Calculated properties

1. near-interface nitrogen vacancy in the hBN/monolayer WSe2 heterostructure, 1.9 Å into the h-BN from interface 1: HISS (remark: one site in one model; shallow levels aren't counted; includes a wider rearrangement of the stack) stable charge state q for all Fermi levels in the gap of the WSe2 monolayer 1 e